Calculated properties

r2SCAN gives amorphous HfSiO4 with one added Mn atom (charge +2, mean over cells' lowest sites) (remark: a learned potential made the glass) a Bader charge on the Mn atom of 1.55 e and a spin moment of the whole cell (N↑ − N↓) of 5 μ_B.